Simulation summary

| Compound | Case | Functional | e²Qq/h (¹⁴N) [MHz] | Local spin population from Voronoi analysis [electrons] |
|---|---|---|---|---|
| AlN | Be_Al-Be_Al complex, charge -1, spin 1/2, about Cs symmetry, nucleus: N with 1 Be at 1.77 Å and 2 Al at 1.88 Å, with the most spin | r2SCAN on HSE06 geometries | 5.61 | 0.750 |
| GaN | Sc_Ga-Cd_Ga complex, charge 0, spin 1/2, about Cs symmetry, nucleus: N with 2 Ga at 1.89 Å, 1 Sc at 2.04 Å and 1 Cd at 2.14 Å, 3.49 Å from the atom with the most spin | r2SCAN on HSE06 geometries | -1.25 | 0.057 |